First-principles data

Q: What does ωB97M-V/SMD//B3LYP-D4 give for the transition state in the aqueous cleavage of the Zn-S bond of Zn(OH)(H2O)2-SH (a cluster model of ZnS) by HBr (3 further explicit waters, etchant at 1 mol/L, its parts already together, direct path with no adduct; at this point: Zn-Br forms and Zn-S breaks)?
A: The Zn-S Wiberg bond order (bond to the leaving group) is 0.08, the intrinsic atomic orbital charge on the central Zn is 1.50 e, the intrinsic atomic orbital charge on the leaving S is -0.81 e and the Zn-Br Wiberg bond order (forming bond) is 0.24.